Computed values

calcium iron silicide (CaFeSi) in P4/nmm by r2SCAN → partial DOS of Ca 3d states at EF per eV and Ca atom 0.080, partial DOS of Fe 3d states at EF per eV and Fe atom 0.12, partial DOS of Si 3p states at EF per eV and Si atom 0.043
SrCuAu4In2 intermetallic in R-3m by r2SCAN → partial DOS of Sr 4d states at EF per eV and Sr atom 0.40, partial DOS of Cu 3d states at EF per eV and Cu atom 0.092, partial DOS of Au 5d states at EF per eV and Au atom 0.079, partial DOS of In 5s states at EF per eV and In atom 0.11, partial DOS of In 5p states at EF per eV and In atom 0.50
Ca3LaRh8 intermetallic in R3m by r2SCAN → partial DOS of Ca 3d states at EF per eV and Ca atom 0.12, partial DOS of La 5d states at EF per eV and La atom 0.20, partial DOS of La 4f states at EF per eV and La atom 0.044, partial DOS of Rh 4d states at EF per eV and Rh atom 1.21
Zr2Co3 intermetallic in Immm by r2SCAN → partial DOS of Zr 4d states at EF per eV and Zr atom 0.86, partial DOS of Co 3d states at EF per eV and Co atom 0.70